DFT results

Within revPBE, an ultrathin sheet of Hf₃SeS₅ is found to have a conduction band minimum below the vacuum level of 4.92 eV.
Within r2SCAN, NaHFCl(11-20) (R3m, rhombohedral) (thickness t = 6.1 Å) is found to have a conduction band minimum below the vacuum level of 1.45 eV.
NaYAsBr(11-20) (R3m, rhombohedral) (thickness t = 12.4 Å) was studied in LDA, where its conduction band minimum below the vacuum level equals 2.94 eV.
Within PBEsol, the (110) surface of AlN (F-43m) (4.6 Å film) is found to have a conduction band minimum below the vacuum level of 3.61 eV. Experiment gives AlN (wurtzite, P63mc) an electron affinity of 1.9 eV (298 K).
Within HSE06@PBE, an ultrathin sheet of ordered W₀.₂₅Mo₀.₇₅S₂ (Pm, monoclinic) (1-layer-thick film) is found to have a conduction band minimum below the vacuum level of 3.64 eV.
rhombohedral cesium germanium trichloride(11-20) (R3m, rhombohedral) (thickness t = 7.7 Å) was studied in PBE, where its conduction band minimum below the vacuum level equals 2.72 eV.
Within PBEsol, an ultrathin sheet of Hf₃Se₅Te is found to have a conduction band minimum below the vacuum level of 4.94 eV.
Within PBE+D3(BJ), an ultrathin sheet of InSbSeTe₂ (R3m, rhombohedral) (2 ML) is found to have a conduction band minimum below the vacuum level of 4.93 eV.
Within PBEsol, chalcopyrite copper gallium diselenide(110) (thickness t = 17.7 Å) is found to have a conduction band minimum below the vacuum level of 4.35 eV. Experiment gives CuGaSe2 (I-42d) an electron affinity of 4 eV.
Within HSE06, the (010) surface of In2AlPSb2 (Imm2) (11.0 Å film) (remark: doubtful: the step to a band edge, which was taken from another method's bands, may not hold here) is found to have a conduction band minimum below the vacuum level of 4.00 eV.
Within HSE06@PBE, ordered Ge₀.₇₅Si₀.₂₅(10-10) (P6₃mc, hexagonal) (slab thickness 13.9 Å, H-passivated) is found to have a conduction band minimum below the vacuum level of 3.47 eV.
Within PBE, a film, in (010) orientation, of Ga₂AlAsSb₂ (~9 Å thick ({100} of the parent tetragonal lattice)) is found to have a conduction band minimum below the vacuum level of 3.91 eV.
CdHfAs₂O₈(100) (I-4m2, tetragonal) (thickness t = 10.3 Å) was studied in PBE, where its conduction band minimum below the vacuum level equals 4.84 eV.
The (11-20) facet of silver tantalate (AgTaO₃) (R-3c, rhombohedral) (thickness t = 5.5 Å) was studied in PBE0@PBE, where its conduction band minimum below the vacuum level equals 2.60 eV.
Within LDA, the (0001) facet of low quartz (silica) (thickness t = 7.3 Å) is found to have a conduction band minimum below the vacuum level of 4.78 eV. In the lab, SiO2 (amorphous) shows an electron affinity of 0.9 eV (300 K, approximate).
Within PBE, an ultrathin sheet of Ga₆Te₂SeS₃ (remark: doubtful) is found to have a conduction band minimum below the vacuum level of 3.91 eV.